K2TlIn9Ga6O24 in #164 by r²SCAN → net spin moment 0.0 Bohr magnetons per atom
SiI2 in #62, H_i center by the study of a defect (r²SCAN+rVV10, against HSE06's band edges) → defect formation energy at mid-gap under the most favorable growth conditions 2.00 eV, H⁺ interstitial formation energy at the valence band edge 1.22 eV
CaIn2S4 in #66 by r²SCAN+rVV10 → K_0 43 GPa
MgBeTe2 in I-42d by HSE06 with spin-orbit coupling where it matters, at 300 K → density of states effective mass of holes calculated with the HSE06 hybrid functional 0.63 m_e
Y16Bi16H in #115, no spin by r²SCAN → ΔH_f -1.1 eV/atom
LaMgPO in #129, Li_Mg center by the study of a defect (r²SCAN, against HSE06's band edges, with one trapped carrier's self-interaction removed) → defect formation energy at mid-gap under the most favorable growth conditions -0.43 eV
La3O3(O2)2 in #12 by r²SCAN → calculated bandgap energy 0.7 eV
GaZr2SbTe2 in #115 by r²SCAN → shear modulus 59 GPa, Young's modulus 146 GPa